RPBE ΔSCF on r2SCAN+rVV10 geometries gives a surface Ru atom (bonded to 9 Ru, and to N and Ta of the adsorbate; 0.2 Å above the adsorbate-free surface's top heavy atom; one of 3 alike) beside the adsorbed product of the step Ta(NMe2)5 → Ta(NMe2)4* + NMe2* on pristine ruthenium (0001) substrate (coverage 0.99 per nm²) (remark: its lab check passed, but had no case like this; the product may have lower forms) a core-level Ru 3d5/2 binding energy (from the Fermi level, calibrated to one measured line) of 279.82 eV and a core-level Ru 3d5/2 binding-energy shift (relative to the substrate's own line) of -0.17 eV.